When an O atom (bonded to 3 In and 1 Zn; 3.21 Å from the defect) at interstitial H (charge -1; as a hydroxyl; nearest metals Ga at 2.4 Å, Zn at 2.5 Å, Zn at 2.6 Å, In at 2.7 Å and In at 2.8 Å) in amorphous InGaZnO4 (cooled at 3 K/ps) is calculated with DFT-r2SCAN (remark: such values missed their lab check; a learned potential made the glass; metals trap two of the electrons, and in HSE06 such forms are almost never as stable as charge +1; includes a lasting rearrangement of the glass), the C_Q(¹⁷O) is 1.66 MHz and the electric-field-gradient (EFG) asymmetry η is 0.68.